HSE06 predicts that N on O's site next to N on O's site in monoclinic HfO2 in P21/c (on the O site with 3 Hf neighbours at a mean 2.08 Å and the O site with 3 Hf neighbours at a mean 2.08 Å, net spin 1 μB at charge +1 and 0 μB at charge 0) (remark: it has rearranged away from the named sites; one charge is never the lowest (negative U); such values missed their lab check) has a relaxation energy in charge state +1, from the equilibrium geometry of charge state 0 of 1.56 eV, a Huang–Rhys factor in charge state +1, starting from the geometry of charge state 0 of 63, an effective harmonic phonon energy of the q = +1 potential energy curve in the +1/0 configuration coordinate diagram of 21 meV, a relaxation energy in charge state 0, from the equilibrium geometry of charge state +1 of 1.19 eV, a Huang–Rhys factor in charge state 0, starting from the geometry of charge state +1 of 42 and an effective harmonic phonon energy of the q = 0 potential energy curve in the +1/0 configuration coordinate diagram of 23 meV.
RPBE//r²SCAN+rVV10 predicts that the removal of one surface atom as Ge(g) on initially bare Ge(100), with buckled dimers (p(2×2)), after adsorbing 1.6 S per nm² (1.28 nm² cell) (remark: not checked against measurements; a rebuilt layer, which a real surface needn't reach; an upper bound) has a minimum removal energy over the sites sampled, any ligands coming from the surface of 3.63 eV.
ωB97X-D3(BJ) predicts that an intermediate of the gas-phase reaction Ru(C2H5)Cp(CO)2 + C6H5OH → Ru(OC6H5)Cp(CO)2 + C2H6 (singlet, in which the incoming O or N is bound to a CO's carbon; second reactant: a molecular model of a phenolic hydroxyl; surface modeled: an oxidised carbon mask, or a resist) has an entropy relative to the separated reactants at 298 K and 1 bar of -177.8 J/(mol K), a length of the additional Ru-H bond between the two reactants of 1.89 angstrom, a Ru-H MBO (additional reactant–reactant bond) of 0.17, a length of the additional C-O bond between the two reactants of 1.41 angstrom, a C-O MBO (additional reactant–reactant bond) of 0.82 and a Hirshfeld fragment charge (first reactant) of 0.06 e.
HSE06 ΔSCF on r²SCAN+rVV10 geometries predicts that a C atom (bonded to H and 2 C; one of 5 alike) of intact adsorbed aniline on OH-terminated α-Al2O3(1-102) with terminal and bridging OH densities of 4.1 and 4.1 nm⁻², respectively (coverage 0.82 × 10¹⁴ cm⁻²) (remark: not checked against measurements) has a core-level C 1s binding-energy shift relative to C bonded to H and 2 C in gaseous aniline, a mean over 5 such atoms of -0.21 eV.